Computed values

formula & symmetry & case & functional & remark & result \\
\hline
(101) surface of α-cristobalite SiO$_2$ with 4.9 Q³ silanols per nm² & - & reaction O-H* + AlBr3 → O-AlBr2* + HBr (first ligand exchange), 1.63 nm² surface cell & transition-state theory on RPBE//r2SCAN+rVV10 & r2SCAN+rVV10 missed its lab check on barriers; a lower path may exist; this method's largest rise lies between other states & log10 of the rate constant of crossing the barrier in s⁻¹ (from the adsorbed state, 100 °C) 2.5; log10 of the rate constant of crossing the barrier in s⁻¹ (from the adsorbed state, 200 °C) 4.5; log10 of the rate constant of crossing the barrier in s⁻¹ (from the adsorbed state, 300 °C) 5.8; log10 of the rate constant of crossing the barrier in s⁻¹ (from the adsorbed state, 400 °C) 6.7 \\
gas-phase reaction of Al(CH$_3$CH(CH$_3$)O)(CH$_3$)$_2$ with CH$_3$SH to form Al(CH$_3$CH(CH$_3$)O)(CH$_3$S)(CH$_3$) and CH$_4$ & - & - & CCSD(T)//ωB97X-D3(BJ) & - & reaction enthalpy at 298 K -107.1 kJ/mol \\
titanium disilicide (TiSi$_2$) & Cmcm & vacancy-mediated tungsten diffusion, replacing titanium, paired with a titanium vacancy, with a < c < b & DFT (r2SCAN) & not checked against measurements & solute-vacancy binding energy (positive if they attract) 0.30 eV \\
amorphous 4:1:1 indium-gallium-zinc oxide & - & In atom (bonded to 6 O; 2.75 Å from the defect) at interstitial H (charge -1; as a hydroxyl; nearest metals In at 2.5 Å, In at 2.7 Å, In at 2.8 Å, In at 3.2 Å and In at 3.3 Å) & DFT (r2SCAN) & not checked against measurements; a learned potential made the glass; metals trap two of the electrons, and in HSE06 such forms are almost never as stable as charge +1; includes a lasting rearrangement of the glass; without the cell's charged background, about 0.2 eV higher per unit of positive charge; with the core hole its sign may differ & initial-state In 1s binding-energy shift (relative to its element's mean in the defect-free film) 0.10 eV; initial-state In 1s binding-energy shift (relative to the same atom without the defect) 0.02 eV \\
the aqueous cleavage of the Ge-Si bond of GeH2(SiH3)-SiH3 (a cluster model of SiGe) by HF with H3O⁺ & - & 3 further explicit waters, etchant at 1 mol/L, its parts already together, dissociative path & LC-ωPBE-D3(BJ)/SMD//B3LYP-D4 & this method missed its lab check; ωB97M-V's barriers for Ge and SiGe are far above those from measured etch rates & Gibbs energy barrier at 25 °C (largest rise from the reactants or any minimum reached first) 190.8 kJ/mol; log10 of the Eyring rate per bond in s⁻¹ (25 °C, 1 mol/L of preassociated etchant) -20.6 \\
hafnium dioxide (HfO$_2$) & Pca2$_1$ & yttrium–yttrium defect pair (Y$_{Hf}$–Y$_{Hf}$), charge -1, spin 1/2, about C1 symmetry, nucleus: Hf with 7 O at 2.05 to 2.21 Å, 2.15 Å from the atom with the most spin & hybrid DFT (HSE06) & this charge is never the stable one; the electron may be partly the host's own; the isotropic part lacks core polarization & principal ¹⁷⁷Hf hyperfine value (smallest in size) -19.4 MHz; principal ¹⁷⁷Hf hyperfine value (middle in size) -20.9 MHz; principal ¹⁷⁷Hf hyperfine value (largest in size) -22.1 MHz \\
tetragonal SrTiO3 & I4/mcm & Mn on Ti's site, net spin 3 μB at charge 0 and 4 μB at charge -1 & DFT (r2SCAN) & depends on the cell's size; may include a distortion of the host itself; from an extrapolated curve; such barriers missed their lab check, and real ones can be far lower & classical capture barrier from the configuration-coordinate curves (electron capture at charge 0) 0.18 eV; Marcus capture barrier (electron capture at charge 0) 0.18 eV; Marcus capture barrier (hole capture at charge -1) 0.20 eV \\
ruthenium (0001) surface, bare before adsorption, with 11.9 × 10¹⁴ I atoms/cm² adsorbed & - & reaction 1/2 I2(g) → I(surface), surface unit cell of 0.76 nm² & rev-vdW-DF2//r2SCAN+rVV10 & r2SCAN+rVV10 missed its lab check; a rebuilt layer, which a real surface needn't reach & mean reaction energy (from zero up to this coverage) -1.11 eV; mean reaction energy (from 7.9 per nm² up to this coverage) 0.01 eV \\